{"compound": "Ba2ZrTiO6", "space_group": "P4/mmm", "system": "+3% biaxial strain in the (110) plane", "method": "SevenNet-0+D3(BJ) (machine-learned potential)", "energy relative to the unstrained cell [meV/atom]": 23.85, "mean in-plane stress, positive in tension [GPa]": 8.603}
{"compound": "Rb2TaNbO6", "space_group": "P4/mmm", "method": "GGA-PBEsol", "formation energy [eV per atom]": -2.63}
{"compound": "YBr3", "space_group": "C2/m", "method": "MACE-MPA-0+D3(BJ) (machine-learned potential)", "volume [Å³ per atom]": 34.6}
{"compound": "HfTiO4", "space_group": "P-421m", "method": "GLLB-SC", "hole mass (harmonic mean over directions) [m_e]": 3.015}